Calculated properties

PET-MAD-S 1.6 (machine-learned potential) run on orthorhombic MoWNbC3 (space group Amm2) finished: G_VRH = 167.4 GPa, isotropic Young's modulus in the Voigt–Reuss–Hill (VRH) scheme = 418.9 GPa, Poisson's ratio from the Hill-averaged bulk and shear moduli = 0.251, longitudinal sound velocity vl (polycrystalline) = 6.954 km/s, vt (polycrystal) = 4.011 km/s, Debye temperature derived from elastic moduli = 598.5 K
SevenNet-0 (machine-learned potential) run on hexagonal InAg5 (space group P-62m) finished: G_VRH = 15.36 GPa, isotropic Young's modulus in the Voigt–Reuss–Hill (VRH) scheme = 43.49 GPa, elastic stiffness coefficient c11 = 107.2 GPa, elastic stiffness coefficient c12 = 76.65 GPa, elastic stiffness coefficient c13 = 72.80 GPa, elastic stiffness coefficient c33 = 112.9 GPa
MACE-MPA-0 (machine-learned potential) run on Ba2Cu3Ga (space group Pmm2) finished: G_VRH = 15.26 GPa, isotropic Young's modulus in the Voigt–Reuss–Hill (VRH) scheme = 39.59 GPa, Poisson's ratio from the Hill-averaged bulk and shear moduli = 0.297, longitudinal sound velocity vl (polycrystalline) = 3.059 km/s, vt (polycrystal) = 1.643 km/s, Debye temperature derived from elastic moduli = 183.9 K
rVV10 run on monoclinic Bi2Sb2SeTe5 (space group C2/m) finished: G_VRH = 19.47 GPa, isotropic Young's modulus in the Voigt–Reuss–Hill (VRH) scheme = 49.09 GPa, highest zone-center phonon frequency of the computed cell = 150.1 cm-1, mixing enthalpy with respect to C2/m Sb4SeTe5 and C2/m Bi4SeTe5 = 5.223 meV/atom, Poisson's ratio from the Hill-averaged bulk and shear moduli = 0.261
PBEsol run on hexagonal WAs2 (space group P-6m2) finished: G_VRH = 58.62 GPa, isotropic Young's modulus in the Voigt–Reuss–Hill (VRH) scheme = 151.2 GPa, elastic stiffness coefficient c11 = 167.3 GPa, elastic stiffness coefficient c12 = 63.06 GPa, elastic stiffness coefficient c13 = 90.04 GPa, elastic stiffness coefficient c33 = 324.9 GPa
MACE-MPA-0 (machine-learned potential) run on tetragonal NiBaPF (space group P4/nmm) (remark: doubtful: it relaxed to a cell whose proportions differ from the given one's by over 8%) finished: G_VRH = 57.36 GPa, isotropic Young's modulus in the Voigt–Reuss–Hill (VRH) scheme = 142.3 GPa, elastic stiffness coefficient c11 = 122.8 GPa, elastic stiffness coefficient c12 = 37.00 GPa, elastic stiffness coefficient c13 = 72.42 GPa, elastic stiffness coefficient c33 = 317.3 GPa
SevenNet-0+D3(BJ) (machine-learned potential) run on trigonal BiAlCl6 (space group P312) finished: G_VRH = 5.32 GPa, isotropic Young's modulus in the Voigt–Reuss–Hill (VRH) scheme = 14.02 GPa, elastic stiffness coefficient c11 = 32.79 GPa, elastic stiffness coefficient c12 = 16.93 GPa, elastic stiffness coefficient c13 = 2.10 GPa, elastic stiffness coefficient c33 = 18.33 GPa
PBEsol run on Zr2N2O (space group I4/mmm) finished: G_VRH = 38.69 GPa, isotropic Young's modulus in the Voigt–Reuss–Hill (VRH) scheme = 107.2 GPa, elastic stiffness coefficient c11 = 189.8 GPa, elastic stiffness coefficient c12 = 131.7 GPa, elastic stiffness coefficient c13 = 128.0 GPa